Simulation summary

When an O atom (bonded to 1 In, 1 Ga and 1 Zn at 1.82 to 2.05 Å) in amorphous InGaZnO4 with a low mass density of 5.53 g cm⁻³ (pristine structure from quench run 2) is calculated with LAK on r²SCAN geometries (remark: such values missed their lab check; a learned potential made the glass), the nuclear quadrupole coupling constant C_Q of ¹⁷O is 4.22 MHz.